DFT results

When a substitutional Sn dopant in diamond cubic Si (#227) (charge state q = 0) is calculated with r2SCAN meta-GGA, the displacement of Sn from the lattice site is 0.00 Å.